First-principles data

With HISS, we obtain for the rubidium indium selenide RbInSe in Cmcm a theoretical band gap of 0.6 eV.
Calculations on Mg2GeZn2O5 in R3m with r2SCAN meta-GGA yield a volume of 13 Å³ per atom.
Calculations on the lanthanum yttrium molybdenum nitride LaYMo2N6 in Pm (+2.4% uniaxial strain along [001]) with r2SCAN meta-GGA yield a lowest optical phonon at the zone centre (negative if imaginary) of 57.25 cm⁻¹, a mean electronic relative permittivity of 7.265 and a long-wavelength refractive index (mean over directions) of 2.695.
Calculations on MoPtNi2 intermetallic in I-4m2 with AM05 yield a density of states within about 0.2 eV of the Fermi level of 0.780 states/eV per atom and a mean Fermi velocity of 3.019 10⁵ m/s.
Calculations on the strontium platinum hydride SrPtH4 in Immm with DFT (PBEsol) yield a transverse speed of sound in a polycrystal of 1.727 km/s and an elastic Debye temperature of 252.4 K.
Calculations on KAlSbH in R3m (+1% biaxial strain in the (0001) plane) with WC yield a volume of 26 Å³ per atom.
With DFT-LDA, we obtain for delafossite CuInO2 in R-3m a theoretical smallest direct gap of 0.776 eV.
Calculations on ordered Hf0.75Zr0.25C in P-6m2 with r2SCAN meta-GGA yield a resistivity from phonons at 300 K (in the basal plane) of 19.39 μΩ cm, a resistivity from phonons at 300 K (along c) of 12.90 μΩ cm, an electron-phonon coupling constant λ of 0.279 and an electrons' mean free path at 300 K of 14.70 nm.